An O vacancy (charge +1; the missing O was bonded to 2 Ga and 1 Zn; nearest metals Ga at 1.8 Å, Zn at 1.9 Å, Ga at 2.2 Å, Ga at 2.7 Å and Zn at 3.3 Å) in amorphous Ga-Zn oxide (Ga:Zn = 2:1) was studied in r2SCAN (remark: not checked against measurements; a learned potential made the glass; this form is never the stable one in HSE06), where its standard deviation of the whole ESR pattern from In, Ga and H hyperfine splittings equals 87.8 mT, its standard deviation of the whole ESR pattern from In, Ga and H hyperfine splittings (without the nucleus that adds most) equals 5.4 mT and its participation ratio of the spin (as a share of a cell of about 170 atoms) equals 0.036.